Simulation summary

| Formula | Case | Functional | Remark | Migration energy barrier to a distance of 10 Å, referenced to the lowest site [eV] |
|---|---|---|---|---|
| cobalt interstitial in amorphous ZnSnO₃ | charge +2, mean over cells | r2SCAN+rVV10 on r2SCAN geometries | not checked against measurements; a learned potential made the glass; charge or spin leaves the guest in some cells | 2.02 |
| cadmium interstitial in amorphous Si₃N₄ | charge 0, mean over cells | r2SCAN | not checked against measurements; a learned potential made the glass; the guest binds to a flaw of the glass in some cells; a lower path may be missing | 5.04 |
| an extra Ta atom in organosilicate glass (SiCOH) with CH2 as a quarter of its bridges | charge +1, mean over cells | HSE06 on r2SCAN geometries | not checked against measurements; the glass is a bond-switching model; charge or spin leaves the guest in some cells; an electronic state is unsure; a saddle is unconfirmed; a lower path may be missing | 4.93 |
| an extra Ag atom in amorphous Zn2SiO4 | charge +1, mean over cells | PBEsol on r2SCAN geometries | not checked against measurements; a learned potential made the glass | 1.62 |
| chromium interstitial in amorphous Si₃N₄ | charge 0, mean over cells | HSE06 on r2SCAN geometries | not checked against measurements; a learned potential made the glass; the guest binds to a flaw of the glass in some cells; the glass settles at the lowest site, which raises the barrier; a lower path may be missing | 3.94 |
| rhodium interstitial in amorphous MgSiO₃ | charge +1, mean over cells | r2SCAN | not checked against measurements; a learned potential made the glass; the glass settles at the lowest site, which raises the barrier | 2.40 |
| excess W atom dissolved in methylated organosilicate (SiCOH), one –CH3 per Si | charge 0, mean over cells | HSE06 on r2SCAN geometries | not checked against measurements; the glass is a bond-switching model; a saddle is unconfirmed; a lower path may be missing; an electronic state is unsure | 4.61 |
| iridium interstitial in amorphous La₂Hf₂O₇ | charge 0, mean over cells | HSE06 on r2SCAN geometries | not checked against measurements; a learned potential made the glass | 2.11 |
| added silver atom in amorphous silicon oxycarbide with 9% C and no H | charge +1, mean over cells | r2SCAN | not checked against measurements; the glass is a bond-switching model | 0.73 |
| nickel interstitial in amorphous La₂Si₂O₇ | charge +1, mean over cells | PBEsol on r2SCAN geometries | not checked against measurements; a learned potential made the glass; may be too low, as a lower state was found; a lower path may be missing | 1.70 |
| one excess W atom in methyl-terminated silicate glass (SiCOH) having 2 methyl groups per 3 Si atoms | charge +1, mean over cells | r2SCAN+rVV10 on r2SCAN geometries | not checked against measurements; the glass is a bond-switching model; a saddle is unconfirmed; a lower path may be missing | 3.23 |
| an extra Ir atom in amorphous SiOₓ with x = 1.5 | charge 0, mean over cells | DD-PBE0 on r2SCAN geometries | not checked against measurements; the glass is a bond-switching model; may be too low, as a lower state was found | 3.84 |
| one Ag interstitial in hydrogenated amorphous silicon carbide, a-SiC:H, at 42% H | charge 0, mean over cells | PBEsol on r2SCAN geometries | not checked against measurements; the glass is a bond-switching model; charge or spin leaves the guest in some cells | 1.15 |